Calculated properties

cubic CuIrMgZr (F-43m, no. 216) / PET-OMat-S (machine-learned potential) / Voigt–Reuss–Hill shear modulus: 40.53 GPa / modulus of elasticity (Hill average): 110.3 GPa / c11: 161.5 GPa / c12: 117.8 GPa / c44: 61.26 GPa / Poisson's ratio (Voigt–Reuss–Hill average): 0.361
hexagonal Au5Ti (P-62m, no. 189) / PBEsol / Voigt–Reuss–Hill shear modulus: 44.57 GPa / modulus of elasticity (Hill average): 123.3 GPa / c11: 255.4 GPa / c12: 160.4 GPa / c13: 124.9 GPa / c33: 248.8 GPa
triclinic CuC2NH2I (P-1, no. 2) / rVV10 / Voigt–Reuss–Hill shear modulus: 6.82 GPa / modulus of elasticity (Hill average): 18.26 GPa / highest Γ-point phonon frequency of the simulation cell: 3095 1/cm / Poisson's ratio (Voigt–Reuss–Hill average): 0.339
trigonal Al2Au2MgSr (P-3m1, no. 164) / SevenNet-0 (machine-learned potential) / Voigt–Reuss–Hill shear modulus: 16.92 GPa / modulus of elasticity (Hill average): 46.45 GPa / c11: 106.5 GPa / c12: 69.39 GPa / c13: 38.28 GPa / c33: 70.27 GPa
CsScTe2 (P63/mmc) / PET-MAD-S 1.6 (machine-learned potential) / Voigt–Reuss–Hill shear modulus: 20.11 GPa / modulus of elasticity (Hill average): 49.74 GPa / c11: 54.29 GPa / c12: 16.71 GPa / c13: 19.42 GPa / c33: 64.93 GPa
Na2ZnOTe (P4/mmm) / PBEsol / Voigt–Reuss–Hill shear modulus: 26.44 GPa / modulus of elasticity (Hill average): 66.77 GPa / c11: 78.23 GPa / c12: 2.16 GPa / c13: 48.02 GPa / c33: 136.5 GPa
tetragonal ordered Mg0.2Cd0.8Te (I-4, no. 82) / PBEsol / Voigt–Reuss–Hill shear modulus: 13.50 GPa / modulus of elasticity (Hill average): 36.42 GPa / c11: 54.87 GPa / c12: 30.84 GPa / c13: 34.66 GPa / c33: 51.00 GPa
rhombohedral GaN2Ti (R3m, no. 160) / PET-OMat-S (machine-learned potential) / Voigt–Reuss–Hill shear modulus: 77.61 GPa / modulus of elasticity (Hill average): 203.3 GPa / c11: 308.0 GPa / c12: 117.8 GPa / c13: 105.5 GPa / c33: 327.6 GPa
tetragonal ordered HgS0.75Se0.25 (I4/mmm, no. 139) / PET-MAD-S 1.6 (machine-learned potential) / Voigt–Reuss–Hill shear modulus: 16.86 GPa / modulus of elasticity (Hill average): 46.72 GPa / c11: 79.03 GPa / c12: 60.16 GPa / c13: 61.63 GPa / c33: 88.39 GPa
tetragonal Mo2Ni (I4/mcm, no. 140) / PET-OMat-S (machine-learned potential) / Voigt–Reuss–Hill shear modulus: 72.29 GPa / modulus of elasticity (Hill average): 196.2 GPa / c11: 318.8 GPa / c12: 215.4 GPa / c13: 172.7 GPa / c33: 302.1 GPa
orthorhombic ordered Cd0.25Mg0.75Te (Pmm2, no. 25) / PET-OMat-S (machine-learned potential) / Voigt–Reuss–Hill shear modulus: 10.64 GPa / modulus of elasticity (Hill average): 28.85 GPa / Poisson's ratio (Voigt–Reuss–Hill average): 0.356 / aggregate compressional wave velocity V_P: 3.399 km s⁻¹ / isotropic aggregate V_S: 1.605 km s⁻¹ / elastic-constant Debye temperature T_D: 164.4 K
orthorhombic AsIn2O8W (Cmmm, no. 65) / PET-MAD-S 1.6 (machine-learned potential) / Voigt–Reuss–Hill shear modulus: 86.01 GPa / modulus of elasticity (Hill average): 213.4 GPa / Poisson's ratio (Voigt–Reuss–Hill average): 0.241 / aggregate compressional wave velocity V_P: 5.910 km s⁻¹ / isotropic aggregate V_S: 3.453 km s⁻¹ / elastic-constant Debye temperature T_D: 500.4 K